PBEsol (partly with r²SCAN force constants) + T-matrix and Boltzmann transport gives a substitutional H impurity at the C site in β-silicon carbide (charge +1, H relaxed off the site, like an interstitial beside a vacancy, no free-carrier scattering, 1e20 defects/cm³) (remark: the same calculation in r2SCAN missed its lab check on dopants that give free carriers; the defect's scattering is probably a little low; from a small supercell, whose images affect the defect strongly) a mean phonon-defect scattering rate from the force-constant change alone (2 THz) of 1.8 ns⁻¹, a mean phonon-defect scattering rate from the force-constant change alone (3 THz) of 21 ns⁻¹, a mean phonon-defect scattering rate from the force-constant change alone (4 THz) of 250 ns⁻¹, a mean phonon-defect scattering rate from the force-constant change alone (6 THz) of 240 ns⁻¹, a mean phonon-defect scattering rate from the force-constant change alone (8 THz) of 140 ns⁻¹ and a mean phonon-defect scattering rate from the force-constant change alone (12 THz) of 110 ns⁻¹.